crystal & symmetry & system & theory & net spin on all the C atoms [electrons] & net spin on all the N atoms [electrons] & net spin on all the Si atoms [electrons] \\
\hline
3C-SiC & F-43m & C on Si's site next to N on C's site, 3C polytype, charge 0, spin 1/2, about C3v symmetry & DD-PBE0 on HSE06 geometries & 0.55 & 0.01 & 0.44 \\